First-principles data

tetragonal AuAgTe$_2$ (P4/mmm) / r2SCAN+rVV10 / heat of formation -0.02 eV atom⁻¹